First-principles data

We ran DFT (PBEsol) on gallium niobate (GaNbO4) (I-4) (ε = +2% along [110], all other strain components zero) (remark: without LO-TO splitting) and found that its highest optical phonon frequency at Γ is 984 cm-1.
When NaLiSn2Br6 (R3) is calculated with DFT (r2SCAN) (remark: without LO-TO splitting), the highest optical phonon frequency at Γ is 216 cm-1.
When Fe5Ge (Cmmm) is calculated with DFT (r2SCAN) (remark: without LO-TO splitting), the highest optical phonon frequency at Γ is 303 cm-1.
When ordered Ta0.5Nb0.5Cr2 (F-43m) is calculated with DFT (PBEsol) (remark: without LO-TO splitting), the highest optical phonon frequency at Γ is 418 cm-1.
We ran DFT (r2SCAN) on W2IrNi (Pmm2) (remark: doubtful: differences from other cells or methods may come from unequal k-meshes, smearings or other settings; without LO-TO splitting) and found that its highest optical phonon frequency at Γ is 228 cm-1.
We ran hybrid DFT (HSE06) on MgAu2SiSe4 (I-42m) (remark: without LO-TO splitting) and found that its highest optical phonon frequency at Γ is 404 cm-1.
When stannite-type copper zinc germanium sulfide (ε_biax = -1.5% in the (001) plane, all other strains zero) is calculated with CHGNet 0.3.0 (machine-learned potential) (remark: without LO-TO splitting), the highest optical phonon frequency at Γ is 276 cm-1.
When LaAl2Sb (P4/mmm) is calculated with DFT (PBEsol) (remark: without LO-TO splitting), the highest optical phonon frequency at Γ is 234 cm-1.
When CsK2TlCl4 (P2/m) (+2.4% biaxial strain in the (001) plane, other dimensions held) is calculated with DFT (r2SCAN) (remark: without LO-TO splitting), the highest optical phonon frequency at Γ is 146 cm-1.
We ran PET-OMat-S (machine-learned potential) on niobium disilicide (NbSi2) (Cmcm) (remark: without LO-TO splitting) and found that its highest optical phonon frequency at Γ is 422 cm-1.
When HfPt2Ga (P63/mmc) (+0.75% isotropic strain within the (11-20) plane) is calculated with DFT (r2SCAN) (remark: without LO-TO splitting), the highest optical phonon frequency at Γ is 224 cm-1.
We ran DFT (PBEsol) on CdZn2Te3 (P3m1) (remark: without LO-TO splitting) and found that its highest optical phonon frequency at Γ is 195 cm-1.